huanzalaite (magnesium wolframate), Br_O defect (next to 1 W), site fraction 1/16; GGA-PBEsol; net spin moment of the cell 1 μB
tetragonal zircon BiVO4 (I41/amd), Re substituting for V, 1 in 6; r²SCAN; net spin moment of the cell 2 μB
BaAu2O2 (I4_1/amd), H_i^× defect, cell size N_atoms = 30; TASK; net spin moment of the cell 1.008 μB; largest spin moment on one atom 0.237 μB
cadmium iron oxide (I4_1/amd), V_O^× defect, cell size N_atoms = 28; PBEsol+SOC (remark: doubtful: the moment doesn't fit the electron count, so bands are partly filled on this k-mesh); net spin moment of the cell 0.570 μB; largest spin moment on one atom 3.755 μB; largest orbital moment on one atom, in size 0.055 μB